Calculated properties

When the Cu-Ca pair (Cu_{i}–Ca_{Al}) in alpha-Al2O3 (charge -1, spin 1/2, about C3 symmetry, nucleus: Al with 3 O at 1.78 Å and 1 Cu at 2.14 Å, with the most spin) is calculated with hybrid DFT (HSE06) (remark: this charge is never the stable one; the isotropic part lacks core polarization), the smallest-magnitude principal component of A(²⁷Al) is 1155 MHz, the principal ²⁷Al hyperfine coupling of second-largest magnitude is 1155 MHz and the ²⁷Al principal hyperfine constant A_ii (largest in magnitude) is 1264 MHz.

We ran hybrid DFT (HSE06) on Ta on the Al site in wurtzite AlN (charge +1, spin 1/2, about Cs symmetry, nucleus: Al with 4 N at 1.86 to 1.93 Å, 2.99 Å from the atom with the most spin, mean of 2 alike) (remark: the isotropic part lacks core polarization) and found that its smallest-magnitude principal component of A(²⁷Al) is 6.55 MHz, its principal ²⁷Al hyperfine coupling of second-largest magnitude is 7.31 MHz and its ²⁷Al principal hyperfine constant A_ii (largest in magnitude) is 8.34 MHz.